Simulation summary

formula, space group, theory, remark, net magnetization [Bohr magnetons per atom]
LaCrO3, R-3c, r2SCAN+U, -, 0.00
L12 TiCo₃, -, PBE, -, 0.68
LiMgRh₃Cd, P-6, PBE, -, 0.00
Cu₅Sn, R32, PBE, -, 0.00
TiTa₇, I4/mmm, r2SCAN, -, 0.00
Ba3Ga3NbSi2O14, P321, r2SCAN, -, 0.00
Ba2CaHg2, P4/mbm, r2SCAN+rVV10, -, 0.14
SrPbBi, P6₃/mmc, r2SCAN, -, 0.00
ThBeSi, P4/nmm, r2SCAN+rVV10, -, 0.00
Pt₂Te₃, P-3m1, rev-vdW-DF2, -, 0.00
mercury monoxide (HgO), I4/mmm, r2SCAN+rVV10, -, 0.00
Cs2PbClF3, I4mm, PBEsol, -, 0.00
RuPd6Pt9P2, C2/m, r2SCAN, the magnetic order is undecided, 0.13
CdICl, Pna2₁, r2SCAN, -, 0.00
Bi₂HgSe₂Cl₄, C2/m, PBEsol, -, 0.00
ScPt, Cmcm, r2SCAN, -, 0.00
La3Si3Cl2, C2/m, r2SCAN+rVV10, -, 0.00
CsCaTaO₄, P4/nmm, r2SCAN, -, 0.00
TiWO2(PO4)2, P4/n, r2SCAN+rVV10, -, 0.00
CsCuO₂, Cmcm, r2SCAN+rVV10, -, 0.00
TiTaMo₂, Fm-3m, r2SCAN, -, 0.00
Ni₃Zn, Pm-3m, r2SCAN, -, 0.36
Ba₂Pd, Pa-3, r2SCAN, -, 0.00
ScMgPt₂, P4/mmm, r2SCAN, -, 0.00
SrMg₅SbAs₃, P3m1, r2SCAN+rVV10, -, 0.00
Rb2GeI2Br2, Fmm2, r2SCAN+rVV10, -, 0.00
chromium(III) vanadate (CrVO₄), Cmmm, r2SCAN, -, 0.50
RbBe₂F₅, R32, r2SCAN, -, 0.00
palladium thiophosphate (Pd₃P₂S₈), P-3m1, HSE06+D3, -, 0.00
InSn2Cl5, P21/c, r2SCAN, -, 0.00
Pb₂LuSbO₆, C2/c, r2SCAN, -, 0.00
RuAs, Pnma, r2SCAN, -, 0.00